First-principles data

[r2SCANh] Ca7HgNb16O32 (Cm): calculated band gap = 0.53 eV